Calculated properties

Q: What does PBEsol give for the In2GaAs3 (100) surface (space group Imm2) (8.4 Å thin film)?
A: The electron affinity (EA) is 4.0 eV.

Q: What does PBE0 give for N substituting for S (next to 3 Cd and 1 Zn) in CdZnS2 (space group P3m1) (25% N)?
A: The theoretical E_LUMO − E_HOMO is 0.000 eV.

Task: estimate the PBE0@PBE result for a neutral Al-on-S antisite in Al4Se3S (space group Cm) (32-atom cell).
Answer: theoretical E_LUMO − E_HOMO 1.109 eV, total spin moment per cell 1 μ_B and highest spin moment of any atom 0.075 μ_B

Task: estimate the PET-OMAD-S (machine-learned potential) result for the (010) facet of tantalum pentoxide (Ta2O5) (space group Pmmn) (19.5 Å thin film).
Answer: surface energy per unit area 0.8 J/m2

Task: estimate the PET-OMat-S (machine-learned potential) result for CoOs5 (space group R32).
Answer: V/N 14 A^3/atom

Q: What does PBE give for titanium orthosilicate (TiSiO4) (space group P321)?
A: The V/N is 19 A^3/atom.

Task: estimate the SevenNet-l3i5 (machine-learned potential) result for CoNiGeSi (space group Pmc21) (remark: doubtful: it relaxed to a cell whose proportions differ from the given one's by over 8%).
Answer: minimum optical phonon frequency ω_min at the Γ point (imaginary modes negative) 126.6 1/cm

Task: estimate the MACE-MPA-0 (machine-learned potential) result for BaSrAlGa7 (space group Cm).
Answer: V/N 22 A^3/atom

Q: What does PBEsol+D3 give for the (100) facet of bismuth selenide (Bi2Se3) (space group Pnma) (11.6 Å thin film)?
A: The E_vac − E_VBM is 5.3 eV.

Task: estimate the revPBE result for the (111) surface of L12 Ni3Pt (space group Pm-3m) (8.4 Å film).
Answer: N(E) within ~0.2 eV of EF 1.635 states/eV per atom, degree of spin polarisation around EF -77.43 % and highest spin moment of any atom 0.826 μ_B

Q: What does optB88-vdW give for GeCSi6 (space group Pm)?
A: The V/N is 18 A^3/atom.

Task: estimate the vdW-DF-cx result for the (100) facet of hafnium oxide (HfO2) (space group P42/nmc) (7.1 Å thin film).
Answer: electron affinity (EA) 2.0 eV
As measured, HfO2 (phase not stated) has an electron affinity of 2.5 eV.

Q: What does r²SCAN+rVV10 give for LiBSTe (space group Pmm2)?
A: The N(E) within ~0.4 eV of EF is 0.169 states/eV per atom.

Task: estimate the revTPSS result for the Zn2STe (11-20) surface (space group R3m) (6.1 Å thin film).
Answer: theoretical band gap Eg 1.8 eV
Measurements on bulk ZnS0.5Te0.5 (alloy) find a band gap of 2.36 eV.

Task: estimate the r2SCAN result for the (110) surface of zinc-blende MgSe (space group F-43m) (10.5 Å film).
Answer: electron affinity (EA) 3.1 eV

Task: estimate the PBEsol result for the Fe3Sn (110) surface (space group Fm-3m) (6.3 Å thin film).
Answer: work function φ 4.6 eV

Task: estimate the PBEsol result for substitutional tellurium on the arsenic site (site 1 of 2) in In4PAs3 (space group Pmm2) (1 in every 12 substituted).
Answer: lattice constant a 4.302 Å, cell length b 8.607 Å, unit-cell parameter c 6.089 Å, average distance from the impurity site to the 4 nearest atoms 2.879 Å and per-atom volume change ΔV/V0 2.483 %

Task: estimate the vdW-DF-C09 result for the TaTiO4 (010) surface (space group Cmmm) (3.4 Å thin film) (remark: doubtful: it includes the strain energy of another functional's geometry).
Answer: surface energy per unit area 1.2 J/m2

Q: What does PBEsol give for Ru substituting for Ir in Mn2IrCoGe2 (space group P-6m2) (1 in 6)?
A: The N(E) within ~0.4 eV of EF is 0.724 states/eV per atom, the degree of spin polarisation around EF is -7.14 %, the total spin moment per cell is 36.51 μ_B and the highest spin moment of any atom is 2.766 μ_B.

Task: estimate the r²SCAN+rVV10 result for a sheet of TaNbWS6 (space group Cm) (1 layer).
Answer: electron affinity (EA) 5.8 eV

Task: estimate the PBE result for the orthorhombic nickel germanide (100) surface (space group Pnma) (8.0 Å thin film).
Answer: N(E) within ~0.2 eV of EF 0.564 states/eV per atom

Task: estimate the r²SCAN+SOC result for the (11-20) surface of AuPdSn2 (space group P-3m1) (8.5 Å film) (remark: doubtful: it includes the strain energy of another functional's geometry).
Answer: surface energy per unit area 0.9 J/m2

Q: What does PBE+D3 give for the (110) facet of aluminum antimonide (AlSb) (10.9 Å thin film) (remark: doubtful: it includes the strain energy of another functional's geometry)?
A: The surface energy per unit area is 0.7 J/m2.

Q: What does PBE+D3(BJ) give for a neutral hafnium vacancy (next to 3 Se and 3 Te) in HfTaSe3Te (space group Pm) (24-atom simulation cell)?
A: The N(E) within ~0.4 eV of EF is 0.391 states/eV per atom.